First-principles data

## wurtzite Ga0.75Sc0.25N doped with 12.5% Gd on the cation sites, unstressed, one Ga30Sc12Gd6N48 SQS, +P to −P along the lowest unconstrained path located, 48 f.u. switched
LDA results
remark: not checked against measurements
transition-state energy for polarization switching, relative to the initial polar state: 67.5 meV per formula unit

## polar orthorhombic Hf0.5Zr0.5O2 with Ge substituting for 6.25% of the cations, (111) film, +2% biaxial strain, Hf15Zr15Ge2O64 SQS cell, homogeneous polarization switching with polar and spacer layers interchanged
r²SCAN+rVV10 results
remark: not checked against measurements; another path to the same state is lower
transition-state energy for polarization switching, relative to the initial polar state: 33.7 meV per formula unit

## Al-substituted polar orthorhombic Hf0.5Zr0.5O2 with Al on 6.25% of cation sites, having compensating vacancies on 1.56% and uncompensated vacancies on 3.12% of its O sites, stress-free, one Hf15Zr15Al2O61 SQS, homogeneous ferroelectric reversal along the tetragonal-mediated path
r²SCAN results
remark: not checked against measurements
transition-state energy for polarization switching, relative to the initial polar state: 64.1 meV per formula unit
energy of the switched state relative to the initial state, with the dopant sites unchanged: 56.0 meV per formula unit
½ΔP on switching, c-axis component: 48.2 μC cm⁻²

## polar orthorhombic (Pca21) Hf0.5Zr0.5O2 with Sc on 12.5% of the cation sites and Ta on 12.5% of the cation sites, zero stress, one Hf12Zr12Sc4Ta4O64 SQS supercell, coherent switching, oxygen moving across the cation planes, Pbcm pathway
HSE06 on r²SCAN+rVV10 geometries results
remark: not checked against measurements
transition-state energy for polarization switching, relative to the initial polar state: 170.1 meV per formula unit

## wurtzite Al0.75Sc0.25N with La on 16.7% of the cation sites, (0001) film at 0% biaxial strain, one quasi-random Al28Sc12La8N48 cell, uniform polarization reversal through the layered hexagonal structure
r²SCAN+rVV10 results
remark: not checked against measurements
transition-state energy for polarization switching, relative to the initial polar state: 307.1 meV per formula unit
energy of the switched state relative to the initial state, with the dopant sites unchanged: -7.7 meV per formula unit
½ΔP on switching, c-axis component: 104.1 μC cm⁻²

## HfO2 (polar orthorhombic Pca2₁) doped with Cd on 9.38% of the cation sublattice and charge-balanced by vacancies on 4.69% of O sites, unstressed, one Hf29Cd3O61 SQS, +P to −P along the lowest unconstrained path located, 32 f.u. switched
HSE06 on r²SCAN+rVV10 geometries results
remark: not checked against measurements; the saddle is unconfirmed
transition-state energy for polarization switching, relative to the initial polar state: 49.1 meV per formula unit

## wurtzite ZnO doped with 66.7% Mg on the cation sites, (0001) film biaxially strained by -3%, one Mg32Zn16O48 SQS, P reversal in 48 f.u., lowest path found, path unconstrained
GGA-PBEsol results
remark: not checked against measurements
transition-state energy for polarization switching, relative to the initial polar state: 64.1 meV per formula unit

## polar orthorhombic HfO2 with Zr substituting for 25% of the cations, at zero stress, one Hf24Zr8O64 SQS realization, spatially uniform switching, roles of polar and spacer layers exchanged
GGA-PBEsol results
remark: not checked against measurements; another path to the same state is lower
transition-state energy for polarization switching, relative to the initial polar state: 93.5 meV per formula unit

## wurtzite GaN doped with 8.33% B on the cation sites, (0001) film, 0% biaxial strain, Ga44B4N48 SQS cell, homogeneous polarization switching via the h-BN-like structure
r²SCAN+rVV10 results
remark: not checked against measurements
transition-state energy for polarization switching, relative to the initial polar state: 485.1 meV per formula unit
energy of the switched state relative to the initial state, with the dopant sites unchanged: -0.1 meV per formula unit

## polar orthorhombic (Pca21) Hf0.5Zr0.5O2 with Y on 6.25% of the cation sites and compensating vacancies on 1.56% of the O sites, (001) film at 0% biaxial strain, one quasi-random Hf15Zr15Y2O63 cell, uniform polarization reversal through the tetragonal structure
HSE06 on r²SCAN+rVV10 geometries results
remark: not checked against measurements
transition-state energy for polarization switching, relative to the initial polar state: 45.8 meV per formula unit

## polar orthorhombic (Pca21) ZrO2 with Y on 12.5% of the cation sites and Mo on 6.25% of the cation sites, at zero stress, one Zr26Y4Mo2O64 SQS realization, spatially uniform switching, roles of polar and spacer layers exchanged
r²SCAN+rVV10 results
remark: not checked against measurements
transition-state energy for polarization switching, relative to the initial polar state: 17.1 meV per formula unit
energy of the switched state relative to the initial state, with the dopant sites unchanged: 5.2 meV per formula unit
½ΔP on switching, c-axis component: 46.7 μC cm⁻²

## polar Pca2₁ phase of Hf0.5Zr0.5O2 with 6.25 cat.% Gd and F on 3.12% of anion sites, stress-free, one Hf15Zr15Gd2O62F2 SQS, homogeneous ferroelectric reversal along the tetragonal-mediated path
r²SCAN results
remark: not checked against measurements
transition-state energy for polarization switching, relative to the initial polar state: 57.2 meV per formula unit
energy of the switched state relative to the initial state, with the dopant sites unchanged: 13.5 meV per formula unit
½ΔP on switching, c-axis component: 48.2 μC cm⁻²

## polar Pca2₁ phase of HfO2 with 12.5 cat.% Ta and N on 6.25% of anion sites, at zero stress, one Hf28Ta4O60N4 SQS realization, spatially uniform switching, roles of polar and spacer layers exchanged
HSE06 on r²SCAN+rVV10 geometries results
remark: not checked against measurements; may be too low, as this method's own top may lie elsewhere
transition-state energy for polarization switching, relative to the initial polar state: 55.8 meV per formula unit

## wurtzite Al0.67Sc0.33N doped with 12.5% Gd on the cation sites, unstressed, one Al26Sc16Gd6N48 SQS, +P to −P along the lowest unconstrained path located, 48 f.u. switched
HSE06 on r²SCAN+rVV10 geometries results
remark: not checked against measurements
transition-state energy for polarization switching, relative to the initial polar state: 51.8 meV per formula unit

## polar orthorhombic (Pca21) Hf0.5Zr0.5O2 with Gd on 6.25% of the cation sites and Ta on 6.25% of the cation sites, stress-free, one quasi-random Hf14Zr14Gd2Ta2O64 cell, uniform polarization reversal with oxygen crossing the cation planes, through Pbcm
HSE06 on r²SCAN+rVV10 geometries results
remark: not checked against measurements
transition-state energy for polarization switching, relative to the initial polar state: 171.8 meV per formula unit

## HfO2 (polar orthorhombic Pca2₁) doped with Mn on 6.25% of the cation sublattice and charge-balanced by vacancies on 3.12% of O sites, unstressed, one Hf30Mn2O62 SQS, +P to −P along the lowest unconstrained path located, 32 f.u. switched
LDA results
remark: not checked against measurements
transition-state energy for polarization switching, relative to the initial polar state: 32.8 meV per formula unit